Calculated properties

[HSE06 hybrid DFT] Al2AgY (space group C2/m, #12), neutral Y-site vacancy (16-fold site), pure-element reservoirs, 36-atom supercell (remark: doubtful: it includes the strain energy of another functional's geometry): E_form = 2.91 eV
[r2SCAN meta-GGA] Al2Pd5Y (space group Fmmm, #69), Ga substitutional on Al, 1/8 substitution (remark: doubtful: a label or description may not fit the structure that was computed): a = 5.811 angstrom, lattice parameter b = 5.814 angstrom